Calculated properties

Crystal	Space group	Functional	Volume [Å³ per atom]
TiRuO4	Cmmm	SCAN	10.5